Computed values

Q: What does r2SCAN give for a Ba-on-Ti substitution in ordered PbZr0.5Ti0.5O3 (R3m) (remark: this charge state isn't settled)?
A: The d_NN(Ba–O) at q = 0 is 2.46 Å, the magnitude of the Ba displacement from its lattice site for defect charge 0 is 0.73 Å, the d_NN(Ba–O) at q = -2 is 2.38 Å and the magnitude of the Ba displacement from its lattice site for defect charge -2 is 0.41 Å.

Task: estimate the HSE06 result for Ba on Y's site in rhombohedral YOF (R-3m).
Answer: d_NN(Ba–O) at q = +3 2.48 Å, magnitude of the Ba displacement from its lattice site for defect charge +3 0.03 Å, d_NN(Ba–O) at q = +2 2.48 Å, magnitude of the Ba displacement from its lattice site for defect charge +2 0.16 Å, d_NN(Ba–O) at q = +1 2.49 Å and magnitude of the Ba displacement from its lattice site for defect charge +1 0.10 Å